Computed values

- C14 TaCr2: LDA surface energy of the lowest termination of the easiest face 3.32 J/m²